Simulation summary

Compound	Symmetry	Theory	Remark	Highest zone-center phonon frequency [cm⁻¹]
Pd2Ga	I4/mcm	r²SCAN	without LO-TO splitting	276
ZrMn6GaSi5	P-6m2	SevenNet-0 (machine-learned potential)	without LO-TO splitting	455
Pb4Sn2Se5Te	P3m1	PET-OMAD-S (machine-learned potential)	without LO-TO splitting	151
C5H7N11O6	P-1	rVV10	without LO-TO splitting	3421